Simulation summary

At the GLLB-SC level, GeSi13 (space group No. 8) (pressure: 1.5 GPa) shows a theoretical direct gap Eg,dir of 1.140 eV. According to HSE06+D3, carbon dioxide-III (pressure: 4 GPa) has a theoretical direct gap Eg,dir of 9.417 eV and a direction-averaged hole mass mh (harmonic mean) of 2.174 m_0. At the mTASK level, Ga3AlSe2S2 (space group No. 156) (uniaxial [1-100] strain of -1.2%) shows a theoretical direct gap Eg,dir of 3.244 eV. At the hybrid DFT (HSE06) level, In3Al4P4As3 (space group No. 160) (pressure: 4.5 GPa) shows a theoretical direct gap Eg,dir of 1.851 eV. At the PBE0 level, CuAu-ordered CuInS2 (space group P-4m2) (+0.8% biaxial strain in the (001) plane) shows a theoretical direct gap Eg,dir of 1.271 eV and a median of the optical transition energies of 6.000 eV. In the lab, unstrained CuInS2 (chalcopyrite, I-42d) shows a band gap of 1.5 eV (298 K). At the rVV10 level, VS2H (space group No. 160) shows a theoretical direct gap Eg,dir of 1.886 eV. At the DFT-PBEsol level, In2Ga3Al3As8 (space group P3m1) (P3m1 order with 20% unlike pairs) shows a theoretical direct gap Eg,dir of 0.265 eV. At the hybrid DFT (HSE06) level, Cd6S2Se3Te (space group No. 8) shows a theoretical direct gap Eg,dir of 1.244 eV. At the evGW0@PBEsol level, In7GaSe4S4 (space group P3m1) (at 0.5 GPa) shows a theoretical direct gap Eg,dir of 1.333 eV. At the hybrid DFT (HSE06) level, scheelite-type BaMoO4 (space group I41/a) (-3% biaxial strain in the (001) plane) shows a theoretical direct gap Eg,dir of 5.798 eV, a ΔE vs. the undeformed cell of 11.29 meV per atom and a mean in-plane stress (negative in compression) of -3.566 GPa. As measured, unstrained BaMoO4 (scheelite, I41/a) has an optical gap of 4.47 eV (powder, ball-milled 30 min at 850 rpm, crystallite size 27 nm, UV-Vis absorption). At the HSE06+D3 level, InGa3Te2Se2 (space group Cm) shows a theoretical direct gap Eg,dir of 1.021 eV. According to r²SCANh, Cs2LiRhF6 (space group No. 225) (keeping the Rb2LiRhF6 lattice) has a theoretical direct gap Eg,dir of 3.769 eV and a median of the optical transition energies of 14.56 eV. At the hybrid DFT (HSE06) level, Cu2CdTiSe2Te2 (space group No. 42) shows a theoretical direct gap Eg,dir of 1.336 eV. According to HSE12s, BeCd3SeTe3 (space group Amm2) has a theoretical direct gap Eg,dir of 1.923 eV. According to DFT-PBEsol, Al6N5Sb (space group No. 146) has a theoretical direct gap Eg,dir of 1.220 eV. According to hybrid DFT (HSE06), Cu6SnMoS8 (space group No. 216) (pressure: 6 GPa) has a theoretical direct gap Eg,dir of 1.992 eV and a direction-averaged hole mass mh (harmonic mean) of 0.539 m_0.